DFT results

Compound  Space group  Case  Theory  Result
Fe5Ge  P-3m1  double counting: fixed, bands: pbesol, kelvin: 600  PBEsol+DMFT at 600 K with a fixed double counting  sensitivity of the electrical resistivity to a factor-of-ten decrease in the assumed scattering rate 5 %; paramagnetic-state power factor at 600 K from dynamical mean-field theory 0.0 μW/(cm K²); paramagnetic DMFT electronic thermal conductivity at 600 K 11.1 W/m-K
LuFe6Sn6  P6/mmm  -  r2SCAN+DMFT at 600 K with a fixed double counting  sensitivity of the electrical resistivity to a factor-of-ten decrease in the assumed scattering rate 7 %; paramagnetic DMFT electronic thermal conductivity at 600 K 7.7 W/m-K
τ-boride Co21Al2B6  -  -  r2SCAN+DMFT at 600 K with a fixed double counting  sensitivity of the electrical resistivity to a factor-of-ten decrease in the assumed scattering rate 45 %; paramagnetic DMFT electronic thermal conductivity at 600 K 19.8 W/m-K
Mn7Ni9  I4/mmm, no. 139  -  r2SCAN+DMFT at 600 K with a fixed double counting  sensitivity of the electrical resistivity to a factor-of-ten decrease in the assumed scattering rate 4 %; paramagnetic-state power factor at 600 K from dynamical mean-field theory 1.3 μW/(cm K²); paramagnetic DMFT electronic thermal conductivity at 600 K 12.5 W/m-K
Zr2MnFe3  R-3m, no. 166  -  r2SCAN+DMFT at 600 K with a fixed double counting  sensitivity of the electrical resistivity to a factor-of-ten decrease in the assumed scattering rate 17 %; paramagnetic DMFT electronic thermal conductivity at 600 K 13.5 W/m-K
Ca2Co12P7  P-6, no. 174  -  r2SCAN+DMFT at 600 K with a fixed double counting  sensitivity of the electrical resistivity to a factor-of-ten decrease in the assumed scattering rate 44 %; paramagnetic DMFT electronic thermal conductivity at 600 K 6.7 W/m-K
hexagonal Fe3Sn  -  j: 0.55, double counting: fixed, bands: r2scan, kelvin: 600  r2SCAN+DMFT at 600 K with J = 0.55 eV and a fixed double counting  sensitivity of the electrical resistivity to a factor-of-ten decrease in the assumed scattering rate 15 %; paramagnetic-state power factor at 600 K from dynamical mean-field theory 0.0 μW/(cm K²); paramagnetic DMFT electronic thermal conductivity at 600 K 14.0 W/m-K
Nd2Fe15Co2  R-3m, no. 166  j: 1.1, double counting: fixed, bands: r2scan, kelvin: 600  r2SCAN+DMFT at 600 K with J = 1.1 eV and a fixed double counting  sensitivity of the electrical resistivity to a factor-of-ten decrease in the assumed scattering rate 2 %; paramagnetic-state power factor at 600 K from dynamical mean-field theory 0.2 μW/(cm K²); paramagnetic DMFT electronic thermal conductivity at 600 K 11.6 W/m-K
Fe3Rh  P4/mmm, no. 123  j: 1.1, double counting: fixed, bands: r2scan, kelvin: 600  r2SCAN+DMFT at 600 K with J = 1.1 eV and a fixed double counting  sensitivity of the electrical resistivity to a factor-of-ten decrease in the assumed scattering rate 6 %; paramagnetic-state power factor at 600 K from dynamical mean-field theory 0.0 μW/(cm K²); paramagnetic DMFT electronic thermal conductivity at 600 K 15.2 W/m-K
DyZr3Ir2  Fd-3m  double counting: fixed, bands: r2scan, kelvin: 600  r2SCAN+DMFT at 600 K with a fixed double counting  sensitivity of the electrical resistivity to a factor-of-ten decrease in the assumed scattering rate 83 %
Y2Mn5Co12  R-3m, no. 166  -  r2SCAN+DMFT at 600 K with a fixed double counting  sensitivity of the electrical resistivity to a factor-of-ten decrease in the assumed scattering rate 6 %; paramagnetic-state power factor at 600 K from dynamical mean-field theory 0.0 μW/(cm K²); paramagnetic DMFT electronic thermal conductivity at 600 K 14.3 W/m-K
Mn3CoSi  P213, no. 198  double counting: fixed, bands: r2scan, kelvin: 600  r2SCAN+DMFT at 600 K with a fixed double counting  sensitivity of the electrical resistivity to a factor-of-ten decrease in the assumed scattering rate 5 %; paramagnetic-state power factor at 600 K from dynamical mean-field theory 0.0 μW/(cm K²); paramagnetic DMFT electronic thermal conductivity at 600 K 11.6 W/m-K